PBEsol run on grain boundary diffusion of F along the Σ7 (321)[-111] symmetric tilt boundary in fcc Ir (remark: the same calculation in r2SCAN missed its lab check) finished: Em of the substitutional F–Ir vacancy pair along [-111] = 1.94 eV, Em of the substitutional F–Ir vacancy pair along [1-45] = 1.94 eV, interstitial F migration energy along [-111] = 0.58 eV, interstitial F migration energy along [1-45] = 1.54 eV